Relaxed structures from a DFT study of NO adsorbed on θ-TaN(0001), with a full layer of NH in the places of the next N

They can include metastable forms and reference structures, such as a clean host or a free molecule. Learned potentials proposed many of the starting structures, and made any amorphous part.

A slab (H12N49OTa48, net moment 2.9 μB), relaxed in r2SCAN+rVV10 with the first 36 atoms held:
110
Lattice="10.1499 0 0 -5.0749 8.79 0 0 0 28" pbc="T T F"
Ta 0 0 5
Ta 5.075 0 5
Ta 2.537 1.465 5
Ta 7.612 1.465 5
Ta 0 2.93 5
Ta 5.075 2.93 5
Ta -2.537 4.395 5
Ta 2.537 4.395 5
Ta 0 5.86 5
Ta 5.075 5.86 5
Ta -2.537 7.325 5
Ta 2.537 7.325 5
N 3.383 0 6.44
N 8.458 0 6.44
N 0.846 1.465 6.44
N 5.921 1.465 6.44
N -1.692 2.93 6.44
N 3.383 2.93 6.44
N 0.846 4.395 6.44
N 5.921 4.395 6.44
N -1.692 5.86 6.44
N 3.383 5.86 6.44
N -4.229 7.325 6.44
N 0.846 7.325 6.44
Ta 0 0 7.88
Ta 5.075 0 7.88
Ta 2.537 1.465 7.88
Ta 7.612 1.465 7.88
Ta 0 2.93 7.88
Ta 5.075 2.93 7.88
Ta -2.537 4.395 7.88
Ta 2.537 4.395 7.88
Ta 0 5.86 7.88
Ta 5.075 5.86 7.88
Ta -2.537 7.325 7.88
Ta 2.537 7.325 7.88
N 3.383 0 9.315
N 8.457 -0.001 9.313
N 0.846 1.464 9.314
N 5.92 1.465 9.315
N -1.692 2.93 9.313
N 3.383 2.929 9.314
N 0.846 4.395 9.312
N 5.92 4.395 9.315
N -1.693 5.86 9.312
N 3.383 5.86 9.314
N -4.229 7.324 9.313
N 0.846 7.325 9.314
Ta 2.536 1.463 10.77
Ta 7.611 1.465 10.77
Ta -0.002 2.931 10.767
Ta 5.075 2.929 10.772
Ta -2.537 4.397 10.768
Ta 2.538 4.393 10.771
Ta 0 5.86 10.767
Ta 5.074 5.859 10.77
Ta -2.54 7.324 10.77
Ta 2.539 7.324 10.77
Ta 0.002 8.788 10.772
Ta 5.074 8.787 10.768
N 8.462 0.003 12.179
N 0.841 1.461 12.177
N 5.922 1.461 12.179
N 3.381 2.927 12.178
N 8.451 2.937 12.174
N 0.846 4.393 12.174
N 5.923 4.394 12.178
N -1.696 5.867 12.173
N 3.387 5.857 12.179
N 0.85 7.325 12.176
N 5.917 7.323 12.178
N -1.694 8.779 12.184
Ta 0.001 0.012 13.631
Ta 2.518 1.458 13.642
Ta 7.616 1.466 13.637
Ta -0.009 2.929 13.632
Ta 5.086 2.943 13.643
Ta 2.535 4.392 13.644
Ta 7.609 4.394 13.643
Ta 0.004 5.852 13.625
Ta 5.071 5.851 13.646
Ta -2.55 7.344 13.636
Ta 2.548 7.318 13.644
Ta 0.008 8.768 13.646
N 3.39 0.013 14.873
N 8.459 0.001 14.883
N 0.844 1.469 14.873
N 5.912 1.463 14.868
N -1.689 2.925 14.867
N 3.392 2.917 14.868
N 0.839 4.393 14.864
N 5.929 4.39 14.877
N -1.661 5.92 14.934
N 3.375 5.85 14.878
N 0.845 7.317 14.868
N 5.896 7.249 15.06
H 5.269 7.827 15.635
H -3.602 6.871 15.808
H 3.391 0.006 15.886
H 8.379 0.067 15.89
H 0.865 1.517 15.884
H 5.893 1.473 15.88
H 3.406 2.908 15.88
H -1.679 2.988 15.877
H 0.771 4.426 15.874
H 5.953 4.408 15.891
H 3.383 5.849 15.89
H 0.814 7.302 15.88
N -1.699 5.587 16.22
O -2.612 6.118 16.894

A slab (H12N49OTa48, net moment 2.2 μB), relaxed in r2SCAN+rVV10 with the first 36 atoms held:
110
Lattice="10.1499 0 0 -5.0749 8.79 0 0 0 28" pbc="T T F"
Ta 0 0 5
Ta 5.075 0 5
Ta 2.537 1.465 5
Ta 7.612 1.465 5
Ta 0 2.93 5
Ta 5.075 2.93 5
Ta -2.537 4.395 5
Ta 2.537 4.395 5
Ta 0 5.86 5
Ta 5.075 5.86 5
Ta -2.537 7.325 5
Ta 2.537 7.325 5
N 3.383 0 6.44
N 8.458 0 6.44
N 0.846 1.465 6.44
N 5.921 1.465 6.44
N -1.692 2.93 6.44
N 3.383 2.93 6.44
N 0.846 4.395 6.44
N 5.921 4.395 6.44
N -1.692 5.86 6.44
N 3.383 5.86 6.44
N -4.229 7.325 6.44
N 0.846 7.325 6.44
Ta 0 0 7.88
Ta 5.075 0 7.88
Ta 2.537 1.465 7.88
Ta 7.612 1.465 7.88
Ta 0 2.93 7.88
Ta 5.075 2.93 7.88
Ta -2.537 4.395 7.88
Ta 2.537 4.395 7.88
Ta 0 5.86 7.88
Ta 5.075 5.86 7.88
Ta -2.537 7.325 7.88
Ta 2.537 7.325 7.88
N 3.383 -0.001 9.313
N 8.458 -0.001 9.314
N 0.846 1.464 9.313
N 5.92 1.465 9.313
N -1.692 2.93 9.313
N 3.383 2.93 9.315
N 0.846 4.395 9.313
N 5.921 4.395 9.314
N -1.692 5.86 9.315
N 3.383 5.86 9.314
N -4.229 7.324 9.313
N 0.846 7.324 9.314
Ta 2.537 1.464 10.77
Ta 7.611 1.464 10.768
Ta 0 2.93 10.77
Ta 5.074 2.929 10.769
Ta 2.537 4.395 10.77
Ta 7.612 4.394 10.77
Ta 0 5.859 10.77
Ta 5.074 5.859 10.771
Ta -2.538 7.324 10.77
Ta 2.537 7.324 10.77
Ta -5.075 8.789 10.769
Ta -0.001 8.789 10.77
N 3.387 -0.001 12.174
N 8.457 0 12.17
N 0.842 1.468 12.173
N 5.918 1.46 12.173
N -1.688 2.928 12.173
N 3.382 2.929 12.172
N 0.843 4.39 12.174
N 5.918 4.398 12.174
N -1.692 5.858 12.173
N 3.388 5.86 12.175
N 0.843 7.329 12.174
N 5.918 7.32 12.174
Ta 2.543 1.475 13.639
Ta 7.616 1.451 13.635
Ta 0 2.929 13.638
Ta 5.059 2.929 13.636
Ta -2.531 4.404 13.639
Ta 2.544 4.383 13.638
Ta -0.014 5.859 13.638
Ta 5.074 5.859 13.642
Ta -2.53 7.311 13.638
Ta 2.543 7.338 13.64
Ta -0.001 8.788 13.639
Ta 5.06 8.788 13.634
N 3.37 0 14.867
N 0.85 1.454 14.865
N 5.925 1.477 14.859
N 3.382 2.93 14.867
N 8.452 2.931 14.862
N 0.852 4.406 14.866
N 5.926 4.384 14.867
N -1.691 5.86 14.868
N 3.372 5.86 14.868
N -4.222 7.336 14.866
N 0.851 7.315 14.867
N 3.389 8.787 14.861
H 3.36 0.006 15.879
H 8.486 0.037 15.876
H 0.831 1.441 15.877
H 5.941 1.493 15.873
H 3.39 2.928 15.878
H 8.459 2.908 15.876
H 0.855 4.415 15.878
H 5.942 4.359 15.879
H -1.692 5.856 15.879
H 3.355 5.872 15.88
H 0.868 7.315 15.88
H -4.22 7.366 15.877
N 8.159 1.376 17.587
O 7.007 1.436 17.802

A slab (H12N49OTa48, net moment 2.4 μB), relaxed in r2SCAN+rVV10 with the first 36 atoms held:
110
Lattice="10.1499 0 0 -5.0749 8.79 0 0 0 28" pbc="T T F"
Ta 0 0 5
Ta 5.075 0 5
Ta 2.537 1.465 5
Ta 7.612 1.465 5
Ta 0 2.93 5
Ta 5.075 2.93 5
Ta -2.537 4.395 5
Ta 2.537 4.395 5
Ta 0 5.86 5
Ta 5.075 5.86 5
Ta -2.537 7.325 5
Ta 2.537 7.325 5
N 3.383 0 6.44
N 8.458 0 6.44
N 0.846 1.465 6.44
N 5.921 1.465 6.44
N -1.692 2.93 6.44
N 3.383 2.93 6.44
N 0.846 4.395 6.44
N 5.921 4.395 6.44
N -1.692 5.86 6.44
N 3.383 5.86 6.44
N -4.229 7.325 6.44
N 0.846 7.325 6.44
Ta 0 0 7.88
Ta 5.075 0 7.88
Ta 2.537 1.465 7.88
Ta 7.612 1.465 7.88
Ta 0 2.93 7.88
Ta 5.075 2.93 7.88
Ta -2.537 4.395 7.88
Ta 2.537 4.395 7.88
Ta 0 5.86 7.88
Ta 5.075 5.86 7.88
Ta -2.537 7.325 7.88
Ta 2.537 7.325 7.88
N 3.383 0 9.313
N 8.458 -0.001 9.314
N 0.846 1.464 9.315
N 5.92 1.464 9.313
N -1.692 2.929 9.313
N 3.383 2.929 9.313
N 0.846 4.395 9.313
N 5.92 4.395 9.314
N -1.692 5.86 9.313
N 3.383 5.86 9.313
N -4.229 7.325 9.313
N 0.846 7.325 9.315
Ta 5.074 -0.001 10.77
Ta 2.537 1.464 10.77
Ta 7.612 1.464 10.77
Ta -0.001 2.929 10.77
Ta 5.074 2.929 10.769
Ta 2.536 4.394 10.77
Ta 7.612 4.394 10.768
Ta 0 5.859 10.769
Ta 5.074 5.859 10.768
Ta -2.538 7.325 10.77
Ta 2.537 7.324 10.77
Ta 5.074 8.789 10.77
N 8.456 0.003 12.175
N 0.845 1.464 12.173
N 5.925 1.465 12.174
N 3.38 2.934 12.175
N 8.455 2.925 12.174
N 0.849 4.394 12.174
N 5.922 4.394 12.166
N -1.695 5.863 12.173
N 3.38 5.855 12.174
N -4.225 7.323 12.174
N 0.845 7.324 12.173
N -1.694 8.785 12.175
Ta 0.007 0.008 13.639
Ta 2.525 1.465 13.638
Ta 7.612 1.465 13.641
Ta 0.006 2.917 13.637
Ta 5.081 2.94 13.638
Ta 2.534 4.394 13.642
Ta 7.595 4.393 13.635
Ta 5.081 5.846 13.635
Ta 0.005 5.871 13.635
Ta -2.538 7.323 13.64
Ta 2.524 7.324 13.638
Ta 0.006 8.779 13.638
N 3.39 0.01 14.867
N 0.846 1.464 14.867
N 5.909 1.466 14.867
N -1.684 2.941 14.863
N 3.388 2.921 14.867
N 0.831 4.395 14.867
N 5.915 4.396 14.861
N -1.685 5.849 14.862
N 3.389 5.87 14.866
N 0.845 7.325 14.867
N 5.908 7.322 14.866
N 3.389 8.78 14.868
H 3.397 0.02 15.879
H 0.84 1.473 15.878
H 5.896 1.488 15.879
H 3.412 2.917 15.88
H -1.678 2.983 15.876
H 0.799 4.398 15.879
H 5.92 4.404 15.88
H -1.671 5.82 15.874
H 3.416 5.883 15.878
H 0.842 7.32 15.878
H 5.899 7.293 15.878
H 3.399 8.774 15.88
O -2.226 4.341 17.726
N 6.789 4.641 17.695

A slab (H12N49OTa48, net moment 2.2 μB), relaxed in r2SCAN+rVV10 with the first 36 atoms held:
110
Lattice="10.1499 0 0 -5.0749 8.79 0 0 0 28" pbc="T T F"
Ta 0 0 5
Ta 5.075 0 5
Ta 2.537 1.465 5
Ta 7.612 1.465 5
Ta 0 2.93 5
Ta 5.075 2.93 5
Ta -2.537 4.395 5
Ta 2.537 4.395 5
Ta 0 5.86 5
Ta 5.075 5.86 5
Ta -2.537 7.325 5
Ta 2.537 7.325 5
N 3.383 0 6.44
N 8.458 0 6.44
N 0.846 1.465 6.44
N 5.921 1.465 6.44
N -1.692 2.93 6.44
N 3.383 2.93 6.44
N 0.846 4.395 6.44
N 5.921 4.395 6.44
N -1.692 5.86 6.44
N 3.383 5.86 6.44
N -4.229 7.325 6.44
N 0.846 7.325 6.44
Ta 0 0 7.88
Ta 5.075 0 7.88
Ta 2.537 1.465 7.88
Ta 7.612 1.465 7.88
Ta 0 2.93 7.88
Ta 5.075 2.93 7.88
Ta -2.537 4.395 7.88
Ta 2.537 4.395 7.88
Ta 0 5.86 7.88
Ta 5.075 5.86 7.88
Ta -2.537 7.325 7.88
Ta 2.537 7.325 7.88
N 3.383 0 9.313
N 8.458 0 9.315
N 0.845 1.465 9.314
N 5.921 1.465 9.313
N -1.692 2.929 9.314
N 3.383 2.93 9.315
N 0.846 4.394 9.314
N 5.921 4.395 9.313
N -1.692 5.859 9.315
N 3.383 5.859 9.313
N -4.229 7.325 9.313
N 0.846 7.324 9.313
Ta 5.075 -0.001 10.769
Ta 2.537 1.464 10.768
Ta 7.612 1.464 10.77
Ta 0 2.929 10.771
Ta 5.075 2.929 10.77
Ta 2.537 4.394 10.77
Ta 7.612 4.394 10.77
Ta 0 5.859 10.77
Ta 5.074 5.859 10.77
Ta -2.538 7.324 10.768
Ta 2.537 7.324 10.77
Ta 5.074 8.789 10.769
N 0.843 1.468 12.174
N 5.918 1.46 12.174
N -1.687 2.929 12.175
N 3.383 2.929 12.172
N 0.842 4.39 12.175
N 5.918 4.399 12.174
N -1.693 5.86 12.171
N 3.387 5.859 12.175
N 0.842 7.328 12.174
N 5.918 7.32 12.173
N -1.687 8.789 12.169
N 3.383 8.789 12.173
Ta 2.544 1.475 13.635
Ta 7.618 1.452 13.638
Ta -0.001 2.928 13.643
Ta 5.061 2.93 13.638
Ta -2.53 4.406 13.636
Ta 2.544 4.382 13.638
Ta -0.015 5.86 13.638
Ta 5.074 5.86 13.639
Ta -2.529 7.314 13.635
Ta 2.543 7.335 13.638
Ta -0.001 8.788 13.64
Ta 5.06 8.788 13.637
N 3.371 0.004 14.857
N 8.458 -0.001 14.868
N 0.854 1.453 14.866
N 5.927 1.477 14.867
N 3.384 2.93 14.867
N 8.446 2.93 14.867
N 0.853 4.405 14.868
N 5.928 4.386 14.866
N -1.691 5.857 14.864
N 3.372 5.86 14.867
N -4.223 7.335 14.862
N 0.852 7.316 14.867
H 3.355 0.015 15.879
H 8.469 0.002 15.879
H 0.889 1.422 15.878
H 5.927 1.487 15.879
H 3.38 2.914 15.878
H 8.428 2.939 15.879
H 0.858 4.428 15.88
H 5.946 4.386 15.879
H -1.713 5.876 15.876
H 3.362 5.864 15.879
H -4.198 7.342 15.874
H 0.845 7.312 15.88
O -2.629 7.069 17.685
N -2.225 8.171 17.693

A slab (H12N48Ta48, net moment 3 μB), relaxed in r2SCAN+rVV10 with the first 36 atoms held:
108
Lattice="10.1499 0 0 -5.0749 8.79 0 0 0 28" pbc="T T F"
Ta 0 0 5
Ta 5.075 0 5
Ta 2.537 1.465 5
Ta 7.612 1.465 5
Ta 0 2.93 5
Ta 5.075 2.93 5
Ta -2.537 4.395 5
Ta 2.537 4.395 5
Ta 0 5.86 5
Ta 5.075 5.86 5
Ta -2.537 7.325 5
Ta 2.537 7.325 5
N 3.383 0 6.44
N 8.458 0 6.44
N 0.846 1.465 6.44
N 5.921 1.465 6.44
N -1.692 2.93 6.44
N 3.383 2.93 6.44
N 0.846 4.395 6.44
N 5.921 4.395 6.44
N -1.692 5.86 6.44
N 3.383 5.86 6.44
N -4.229 7.325 6.44
N 0.846 7.325 6.44
Ta 0 0 7.88
Ta 5.075 0 7.88
Ta 2.537 1.465 7.88
Ta 7.612 1.465 7.88
Ta 0 2.93 7.88
Ta 5.075 2.93 7.88
Ta -2.537 4.395 7.88
Ta 2.537 4.395 7.88
Ta 0 5.86 7.88
Ta 5.075 5.86 7.88
Ta -2.537 7.325 7.88
Ta 2.537 7.325 7.88
N 3.384 0.001 9.312
N 0.845 1.465 9.313
N 5.922 1.465 9.313
N -1.692 2.929 9.315
N 3.382 2.93 9.313
N 0.845 4.394 9.314
N 5.92 4.394 9.314
N -1.692 5.859 9.312
N 3.383 5.859 9.314
N 0.847 7.325 9.315
N 5.918 7.324 9.311
N 3.383 8.789 9.314
Ta 2.536 1.463 10.767
Ta 7.614 1.466 10.771
Ta -0.004 2.932 10.773
Ta 5.074 2.929 10.769
Ta 2.535 4.394 10.771
Ta 7.61 4.396 10.768
Ta 0.001 5.86 10.769
Ta 5.075 5.859 10.772
Ta -2.541 7.327 10.76
Ta 2.539 7.324 10.771
Ta -5.073 8.787 10.769
Ta 0.003 8.789 10.769
N -1.698 5.873 12.14
N 8.467 0.001 12.18
N 0.838 1.462 12.182
N 5.922 1.46 12.178
N -1.692 2.94 12.181
N 3.379 2.926 12.172
N 0.836 4.395 12.181
N 5.921 4.399 12.179
N 3.388 5.857 12.181
N -4.228 7.322 12.174
N 0.846 7.324 12.176
N -1.688 8.781 12.174
Ta 0.014 0.008 13.635
Ta 2.533 1.454 13.636
Ta 7.627 1.452 13.637
Ta -0.007 2.926 13.641
Ta 5.052 2.914 13.635
Ta 2.541 4.376 13.638
Ta 5.064 5.843 13.645
Ta -2.519 7.33 13.624
Ta 2.565 7.337 13.645
Ta 0.006 8.781 13.637
Ta -2.541 4.45 13.686
Ta -0.037 5.88 13.675
N -1.687 5.846 14.806
N 3.391 0.008 14.868
N 0.85 1.47 14.878
N 5.934 1.471 14.871
N 3.376 2.924 14.87
N 8.457 2.907 14.869
N 5.89 4.349 14.869
N 0.854 4.392 14.869
N 3.362 5.843 14.875
N 0.876 7.33 14.872
N 3.401 8.787 14.885
N 5.874 7.217 15.103
H -3.48 6.875 15.658
H 5.27 7.69 15.774
H 3.414 0.007 15.88
H 8.376 0.069 15.89
H 0.86 1.519 15.889
H 5.935 1.486 15.883
H 3.39 2.945 15.881
H -1.702 2.953 15.881
H 5.941 4.323 15.88
H 0.839 4.422 15.881
H 3.347 5.831 15.887
H 0.859 7.287 15.883

A slab (H12N49OTa48), relaxed in rev-vdW-DF2 with the first 36 atoms held:
110
Lattice="10.1844 0 0 -5.0922 8.8199 0 0 0 28.0952" pbc="T T F"
Ta 0 0 5.017
Ta 5.092 0 5.017
Ta 2.546 1.47 5.017
Ta 7.638 1.47 5.017
Ta 0 2.94 5.017
Ta 5.092 2.94 5.017
Ta -2.546 4.41 5.017
Ta 2.546 4.41 5.017
Ta 0 5.88 5.017
Ta 5.092 5.88 5.017
Ta -2.546 7.35 5.017
Ta 2.546 7.35 5.017
N 3.394 0 6.462
N 8.487 0 6.462
N 0.849 1.47 6.462
N 5.941 1.47 6.462
N -1.698 2.94 6.462
N 3.395 2.94 6.462
N 0.849 4.41 6.462
N 5.941 4.41 6.462
N -1.698 5.88 6.462
N 3.394 5.88 6.462
N -4.243 7.35 6.462
N 0.849 7.35 6.462
Ta 0 0 7.907
Ta 5.092 0 7.907
Ta 2.546 1.47 7.907
Ta 7.638 1.47 7.907
Ta 0 2.94 7.907
Ta 5.092 2.94 7.907
Ta -2.546 4.41 7.907
Ta 2.546 4.41 7.907
Ta 0 5.88 7.907
Ta 5.092 5.88 7.907
Ta -2.546 7.35 7.907
Ta 2.546 7.35 7.907
N 3.395 0 9.346
N 8.487 -0.001 9.345
N 0.849 1.47 9.345
N 5.941 1.47 9.345
N -1.698 2.94 9.345
N 3.395 2.94 9.345
N 0.849 4.41 9.344
N 5.941 4.41 9.346
N -1.698 5.88 9.344
N 3.395 5.88 9.346
N -4.244 7.349 9.345
N 0.849 7.35 9.345
Ta 2.546 1.469 10.806
Ta 7.638 1.47 10.806
Ta -0.001 2.941 10.803
Ta 5.091 2.938 10.808
Ta -2.546 4.413 10.805
Ta 2.547 4.408 10.807
Ta 0 5.881 10.804
Ta 5.092 5.879 10.807
Ta -2.548 7.349 10.806
Ta 2.548 7.349 10.807
Ta 0.001 8.819 10.808
Ta 5.092 8.818 10.805
N 8.493 0.003 12.219
N 0.843 1.467 12.219
N 5.941 1.466 12.218
N 3.395 2.935 12.218
N 8.481 2.948 12.215
N 0.848 4.41 12.214
N 5.944 4.41 12.221
N -1.702 5.888 12.214
N 3.4 5.878 12.22
N 0.856 7.35 12.217
N 5.937 7.348 12.22
N -1.698 8.812 12.224
Ta 0.006 0.013 13.675
Ta 2.542 1.464 13.685
Ta 7.642 1.47 13.681
Ta -0.005 2.942 13.677
Ta 5.093 2.937 13.687
Ta 2.543 4.406 13.688
Ta 7.633 4.407 13.69
Ta 0.004 5.876 13.67
Ta 5.087 5.868 13.691
Ta 2.556 7.348 13.689
Ta -2.558 7.369 13.682
Ta 0.001 8.812 13.69
N 3.397 0.004 14.928
N 8.492 0.001 14.934
N 0.849 1.476 14.925
N 5.948 1.469 14.922
N -1.691 2.933 14.917
N 3.397 2.941 14.924
N 0.842 4.413 14.915
N 5.948 4.402 14.927
N 3.385 5.872 14.929
N 0.849 7.346 14.919
N -1.666 5.939 14.983
N 5.919 7.27 15.106
H 5.291 7.862 15.685
H 0.851 1.526 15.946
H 5.948 1.481 15.944
H 3.402 2.949 15.945
H -1.684 2.994 15.937
H 0.771 4.448 15.934
H -3.616 6.879 15.868
H 0.828 7.318 15.941
H -1.7 8.81 15.949
H 8.415 0.069 15.951
H 5.979 4.43 15.951
H 3.393 5.869 15.95
N -1.709 5.597 16.278
O -2.646 6.114 16.951

A slab (H12N49OTa48), relaxed in vdW-DF2 with the first 36 atoms held:
110
Lattice="10.427 0 0 -5.2135 9.03 0 0 0 28.7644" pbc="T T F"
Ta 0 0 5.137
Ta 5.214 0 5.137
Ta 2.606 1.505 5.137
Ta 7.82 1.505 5.137
Ta 0 3.01 5.137
Ta 5.214 3.01 5.137
Ta -2.606 4.515 5.137
Ta 2.606 4.515 5.137
Ta 0 6.02 5.137
Ta 5.213 6.02 5.137
Ta -2.606 7.525 5.137
Ta 2.606 7.525 5.137
N 3.475 0 6.616
N 8.689 0 6.616
N 0.869 1.505 6.616
N 6.083 1.505 6.616
N -1.738 3.01 6.616
N 3.475 3.01 6.616
N 0.869 4.515 6.616
N 6.083 4.515 6.616
N -1.738 6.02 6.616
N 3.475 6.02 6.616
N -4.345 7.525 6.616
N 0.869 7.525 6.616
Ta 0 0 8.095
Ta 5.214 0 8.095
Ta 2.606 1.505 8.095
Ta 7.82 1.505 8.095
Ta 0 3.01 8.095
Ta 5.214 3.01 8.095
Ta -2.606 4.515 8.095
Ta 2.606 4.515 8.095
Ta 0 6.02 8.095
Ta 5.213 6.02 8.095
Ta -2.606 7.525 8.095
Ta 2.606 7.525 8.095
N 0.869 1.504 9.566
N 6.082 1.505 9.567
N -1.738 3.01 9.566
N 3.475 3.009 9.567
N 0.869 4.515 9.565
N 6.082 4.515 9.567
N -1.739 6.02 9.566
N 3.476 6.02 9.568
N 0.869 7.525 9.566
N 6.082 7.524 9.567
N -1.738 9.029 9.567
N 3.475 9.029 9.566
Ta 2.606 1.503 11.063
Ta 7.819 1.505 11.064
Ta -0.002 3.011 11.061
Ta 5.212 3.007 11.066
Ta -2.608 4.518 11.063
Ta 2.608 4.513 11.066
Ta 0 6.021 11.062
Ta 5.213 6.019 11.067
Ta -2.61 7.523 11.065
Ta 2.609 7.523 11.065
Ta 0.001 9.028 11.066
Ta 5.213 9.028 11.064
N 8.695 0.002 12.509
N 0.863 1.502 12.51
N 6.081 1.5 12.508
N 3.474 3.003 12.508
N 8.683 3.018 12.505
N 0.867 4.515 12.504
N 6.084 4.514 12.514
N -1.742 6.028 12.506
N 3.481 6.018 12.511
N 0.876 7.523 12.508
N 6.078 7.523 12.511
N -1.739 9.02 12.515
Ta 0.009 0.018 14.002
Ta 2.601 1.495 14.013
Ta 7.825 1.506 14.007
Ta -0.006 3.012 14.005
Ta 5.214 3.005 14.014
Ta 2.605 4.51 14.014
Ta 7.815 4.514 14.015
Ta 0.004 6.017 13.998
Ta 5.21 6.003 14.026
Ta -2.617 7.546 14.009
Ta 2.621 7.522 14.016
Ta -0.001 9.019 14.016
N 0.863 4.517 15.249
N 3.477 0.004 15.265
N 8.694 0.005 15.268
N 0.87 1.513 15.262
N 6.089 1.502 15.258
N -1.734 3.007 15.254
N 3.477 3.01 15.26
N 6.089 4.501 15.268
N 3.461 6.009 15.266
N -1.715 6.075 15.33
N 0.871 7.522 15.255
N 6.01 7.442 15.506
H 5.322 7.904 16.107
H -3.704 7.152 16.211
H 8.626 0.069 16.282
H 0.875 1.544 16.278
H 6.091 1.51 16.275
H 3.479 3.016 16.276
H -1.727 3.053 16.269
H 0.803 4.546 16.264
H 6.109 4.514 16.285
H 3.456 5.999 16.283
H 0.855 7.5 16.272
H -1.734 9.019 16.282
N -1.672 5.791 16.663
O -2.506 6.408 17.387

A slab (H12N49OTa48), relaxed in RPBE with the first 36 atoms held:
110
Lattice="10.2676 0 0 -5.1338 8.892 0 0 0 28.3248" pbc="T T F"
Ta 0 0 5.058
Ta 5.134 0 5.058
Ta 2.566 1.482 5.058
Ta 7.7 1.482 5.058
Ta 0 2.964 5.058
Ta 5.134 2.964 5.058
Ta -2.566 4.446 5.058
Ta 2.566 4.446 5.058
Ta 0 5.928 5.058
Ta 5.134 5.928 5.058
Ta -2.566 7.41 5.058
Ta 2.566 7.41 5.058
N 3.422 0 6.515
N 8.556 0 6.515
N 0.856 1.482 6.515
N 5.99 1.482 6.515
N -1.712 2.964 6.515
N 3.422 2.964 6.515
N 0.856 4.446 6.515
N 5.99 4.446 6.515
N -1.712 5.928 6.515
N 3.422 5.928 6.515
N -4.278 7.41 6.515
N 0.856 7.41 6.515
Ta 0 0 7.971
Ta 5.134 0 7.971
Ta 2.566 1.482 7.971
Ta 7.7 1.482 7.971
Ta 0 2.964 7.971
Ta 5.134 2.964 7.971
Ta -2.566 4.446 7.971
Ta 2.566 4.446 7.971
Ta 0 5.928 7.971
Ta 5.134 5.928 7.971
Ta -2.566 7.41 7.971
Ta 2.566 7.41 7.971
N 3.422 -0.001 9.422
N 0.856 1.481 9.421
N 5.989 1.482 9.421
N -1.712 2.964 9.421
N 3.422 2.963 9.421
N 0.856 4.446 9.42
N 5.99 4.446 9.422
N -1.712 5.928 9.421
N 3.422 5.928 9.422
N -4.278 7.409 9.421
N 0.856 7.41 9.421
N 3.422 8.891 9.42
Ta 2.566 1.48 10.893
Ta 7.7 1.482 10.894
Ta -0.002 2.965 10.891
Ta 5.133 2.961 10.896
Ta -2.567 4.449 10.895
Ta 2.568 4.444 10.895
Ta 0 5.929 10.894
Ta 5.133 5.927 10.896
Ta -2.569 7.409 10.896
Ta 2.569 7.408 10.895
Ta 0.001 8.89 10.896
Ta 5.134 8.89 10.893
N 8.562 0.003 12.318
N 0.849 1.479 12.318
N 5.989 1.477 12.316
N 3.421 2.958 12.316
N 8.55 2.973 12.315
N 0.854 4.446 12.314
N 5.992 4.445 12.321
N -1.715 5.935 12.317
N 3.428 5.926 12.319
N 0.863 7.408 12.317
N 5.986 7.408 12.321
N -1.712 8.883 12.323
Ta 0.007 0.017 13.786
Ta 2.562 1.475 13.795
Ta 7.705 1.482 13.791
Ta -0.006 2.966 13.788
Ta 5.134 2.959 13.796
Ta 2.564 4.441 13.797
Ta 7.696 4.444 13.803
Ta 0.002 5.924 13.785
Ta 5.129 5.913 13.805
Ta -2.578 7.43 13.795
Ta 2.58 7.407 13.8
Ta 0 8.882 13.799
N 3.425 0.008 15.041
N 8.562 0.002 15.049
N 0.856 1.489 15.04
N 5.996 1.48 15.036
N -1.707 2.957 15.032
N 3.424 2.964 15.037
N 0.852 4.447 15.029
N 5.992 4.432 15.043
N 3.41 5.918 15.043
N 0.859 7.408 15.034
N -1.686 5.989 15.115
N 5.951 7.325 15.245
H 5.292 7.891 15.806
H -1.699 3.007 16.049
H 0.79 4.477 16.045
H -3.64 7.003 15.994
H 8.485 0.071 16.063
H 0.859 1.531 16.057
H 5.995 1.49 16.054
H 3.427 2.97 16.055
H 6.008 4.448 16.062
H 3.414 5.913 16.061
H 0.844 7.385 16.052
H -1.71 8.888 16.059
N -1.678 5.694 16.437
O -2.552 6.274 17.139
